Pb2ZnTe3 (space group I-4m2)
functional: PBEsol
cell volume per atom: 38.8 Å^3/atom